Calculations on Cs2HgGeTe4 (#121) with r2SCAN+rVV10 yield a mean sound velocity (Debye average) of 1.39 km/s, a maximum sound velocity over all directions of 3.05 km/s, a lowest elastic wave velocity along any direction of 1.03 km/s, a longitudinal acoustic impedance of the polycrystalline aggregate of 13.5 MRayl and a Cahill minimum thermal conductivity κ_min at 300 K of 0.24 W m⁻¹ K⁻¹.
With r2SCAN, we obtain for a neutral Mo vacancy defect (Vac_Mo) in Mo3Al8 (#12) a change in total supercell magnetisation on introducing a vacancy of 0.00 μ_B.
Calculations on CsTlO2 (#194) with HSE06 yield a calculated E_gap of 2.11 eV.
Calculations on a (10-10) slab of Zr5Al3N (#193) with the study of adsorption in HSE06+D4 (starting from r2SCAN's structures) yield a H* adsorption energy ΔE_ads (hybrid DFT, HSE06+D4) of -0.89 eV.
With r2SCAN+rVV10, we obtain for Ba7HfN6 (Pbcn) a bulk modulus B_0 of 59 GPa.
Calculations on the (130) surface of MgB (Cmcm) with r2SCAN yield a work function of 3.69 eV.
With r2SCAN+rVV10, we obtain for Cu8Cd3PdSn4Te8Se8 (Imm2) a bulk modulus B_0 of 59 GPa.
With r2SCAN, we obtain for Y3TaN4 (#65) a cell volume per atom of 13.2 Å³/atom.
Calculations on KNd2CuS4 (#63) with r2SCAN+rVV10 yield a ΔH_f of -1.90 eV/atom.
Calculations on Cs2NiO2 (I4/mmm) with r2SCAN+U+rVV10 yield a volumetric mass density of 4.65 g/cm³ and a formation energy ΔE_cp relative to the most competing phases of -6 meV/atom.
With G0W0 from r2SCAN, we obtain for BaGeSi3O9 (#188) a calculated electronic energy gap E_g in the G0W0 approximation of 7.35 eV.
With r2SCAN, we obtain for the (0001) surface of Zr2O (P312) a surface formation energy of 1.67 J m⁻².
Calculations on CsNaS3 (#36) with r2SCAN+rVV10 yield a total magnetic moment per atom of 0.00 μ_B/atom.
With r2SCAN, we obtain for a single ytterbium impurity atom in Hf6N (#162) a solution energy of Yb relative to its pure element of 0.93 eV, an enthalpy of dissolution per Yb atom at saturation of 0.93 eV and an Yb impurity relaxation volume Ω_rel of 4.8 Å^3.
With r2SCAN, we obtain for Ag2BeSnSe4 (#82) a lowest formation energy of an A_B + B_A antisite defect pair of 0.87 eV.
With r2SCAN+rVV10, we obtain for LiHoSe2 (R-3m) a bulk modulus B_0 of 48 GPa.